Computed values

Crystal; Case; Functional; Remark; E_act vs. separately adsorbed reactants [eV]
reaction Rh(EtCp)(chd)* + O* → Rh(EtCp)* + cyclo[CH(O)CH2CH2CHCHCH]* on Rh(111); chd: 1,3-cyclohexadiene; rev-vdW-DF2; "this method missed its lab check; the path may rise further; only an estimate, as no saddle converged"; 0.79
step in which adsorbed CH₃NC(CH₂)NCH₂ and adsorbed O react to give adsorbed CH₃NC(CH₂)NCH and adsorbed OH on Ru(101̄1); -; r²SCAN+rVV10//rev-vdW-DF2; the same calculation in rev-vdW-DF2 missed its lab check; 1.38
the reaction CH3CH2C(O)CHCHCHCHCH* + O* → CH3CH2C(O)CHCHCCHCH* + OH* on Mo(110); -; optB88-vdW//rev-vdW-DF2; the same calculation in rev-vdW-DF2 missed its lab check; 1.39